Simulation summary

Q: What does vdW-DF3-opt1 give for Hf on the Co site (Hf_Co) in C15 Co2Nb (Fd-3m) (on 1 of 16 sublattice sites)?
A: The DOS within ~0.4 eV of EF is 1.464 states/eV per atom.

Task: estimate the DFT (r2SCAN) result for GaGeSb (P-3m1).
Answer: DOS within ~0.4 eV of EF 0.067 states/eV per atom

Q: What does HISS give for Rh25Zr2 (I4/mmm) (pair in the middle configuration)?
A: The DOS within ~0.4 eV of EF is 0.740 states/eV per atom.

Task: estimate the DFT (PBEsol) result for Hf on the W site (Hf_W) in ditungsten boride (I4/mcm) (on 1 of 16 sublattice sites).
Answer: DOS within ~0.4 eV of EF 0.511 states/eV per atom

Q: What does hybrid DFT (HSE06) give for a neutral vacancy on the Al sublattice (V_Al) in AlAuCu (Ama2) (supercell size: 36 atoms)?
A: The DOS within ~0.4 eV of EF is 0.239 states/eV per atom.

Task: estimate the v2-sregTM result for Cl on the B site (Cl_B) (site 1 of 2) in AlB8Ta3 (P6/mmm) (doped with 12.5% chlorine) (remark: doubtful: the average over energy may be far from the value at the Fermi level itself, and can even change the other way).
Answer: DOS within ~0.4 eV of EF 0.265 states/eV per atom

Q: What does MS0 give for a neutral H interstitial (H_i) in C2Ga2MnV3 (P3m1) (supercell size: 32 atoms)?
A: The DOS within ~0.4 eV of EF is 0.449 states/eV per atom, the spin polarisation in the vicinity of the Fermi level is -20.34 % and the largest local magnetic moment (spin contribution) is 2.751 μ_B.

Task: estimate the vdW-DF3-opt2 result for HfZrRuRh (F-43m).
Answer: DOS within ~0.4 eV of EF 0.773 states/eV per atom

Task: estimate the r2SCAN+D3(BJ) result for a neutral vacancy on the Nb sublattice (V_Nb) in NbS4W (P-6m2) (supercell size: 24 atoms).
Answer: DOS within ~0.4 eV of EF 0.267 states/eV per atom

Task: estimate the r2SCAN+SOC result for AsBaCu (P63/mmc).
Answer: DOS within ~0.4 eV of EF 0.122 states/eV per atom

Q: What does hybrid DFT (HSE06) give for a neutral Co vacancy (site 2 of 3) in Co7Pd (P-6m2) (24-atom cell)?
A: The DOS within ~0.4 eV of EF is 0.289 states/eV per atom, the spin polarisation in the vicinity of the Fermi level is -36.77 %, the net spin magnetization integrated over the cell is 40.34 μ_B and the largest local magnetic moment (spin contribution) is 2.179 μ_B.

Q: What does DFT (r2SCAN) give for Co3Ru3TiW (P-4m2)?
A: The DOS within ~0.4 eV of EF is 1.023 states/eV per atom.

Q: What does DFT (PBEsol) give for neutral antisite Ti on the Al sublattice (Ti_Al) in AgAl2Ti (P4/mmm) (supercell size: 32 atoms)?
A: The DOS within ~0.4 eV of EF is 0.574 states/eV per atom.

Task: estimate the DFT (PBEsol) result for BiNbSi (P4/nmm).
Answer: DOS within ~0.4 eV of EF 0.312 states/eV per atom

Task: estimate the DFT (PBEsol) result for neutral antisite Co on the Mn sublattice (Co_Mn) in CoMnP6 (C2/m) (supercell size: 32 atoms).
Answer: DOS within ~0.4 eV of EF 0.348 states/eV per atom, spin polarisation in the vicinity of the Fermi level -68.33 %, net spin magnetization integrated over the cell 5.225 μ_B and largest local magnetic moment (spin contribution) 1.716 μ_B

Q: What does hybrid DFT (HSE06) give for a neutral C interstitial in ZrPd14Au (P4/mmm) (32-atom cell)?
A: The DOS within ~0.4 eV of EF is 0.559 states/eV per atom.